Simulation summary

compound; system; functional; remark; log10 of the rate constant of the reaction from the adsorbed state in s⁻¹ (250 °C)
non-crystalline HfO2 with 6.7 surface OH groups per square nanometer; "reaction [C2H2N3]* + Hf(NMe2)4 → NMe2* + [C2H2N3]Hf(NMe2)3* (Hf(NMe2)4 = tetrakis(dimethylamido)hafnium) at a full inhibitor layer of 1,2,4-triazole (bound by triazole + OH* → C2H2N3* + H2O; 4.2 per nm²), less one molecule per cell,, cell footprint 1.19 nm², gas pressure set to 10 Pa"; transition-state theory on rev-vdW-DF2//r²SCAN+rVV10; "not checked against measurements; from a constrained structure, not a true saddle; one patch of a glass that a learned potential made; with estimated vibrations"; 1.0
NH2/NH-terminated amorphous Si3N4 (4.3 NH2/nm², 4.3 NH/nm²); reaction N-H* + Mo(PhEt)2 → N-Mo(PhEt)(PhEt·H)* (Mo(PhEt)2 = bis(ethylbenzene)molybdenum), cell footprint 1.16 nm², gas pressure set to 10 Pa; transition-state theory on HSE06-D3(BJ)//r²SCAN+rVV10; "r2SCAN+rVV10 missed its lab check on sticking probabilities; a lower path may exist; crowded by its periodic images; its edge-sharing tetrahedra may be unusually reactive; one patch of a glass that a learned potential made; the slab has a lower form; with estimated vibrations"; -8.3